crystal & space group & method & result & measured \\
\hline
NbOCl2 & Pmn21 & HSE06 & calculated least direct gap 1.92 eV & - \\
cesium strontium iodide & R-3c, rhombohedral & r²SCAN+rVV10 & density 4.02 g/cm³; cohesive energy 3.30 eV/atom & CsSrI3 (Cmcm): density 4.25 g/cm³ (single crystal, Eu-doped) \\
Ti2ZnAl5 & I4/mmm, tetragonal & r2SCAN & volume 15.3 Å³/atom & - \\
SrCdAsH & P3m1, trigonal & r2SCAN & formation energy -0.74 eV/atom & - \\
Nb3Cd & Pm-3n, cubic & r2SCAN & volume 18.4 Å³/atom & - \\
Sm2CF2 & P-3m1, trigonal & r2SCAN & density 7.31 g/cm³; energy above competing phases -69 meV/atom & - \\
Cs3MoN3 & C2/m, monoclinic & r2SCAN & magnetic moment 0.00 μB/atom & - \\
AgScTe2 & P-3m1, trigonal & r²SCAN+rVV10 & volume 26.1 Å³/atom & - \\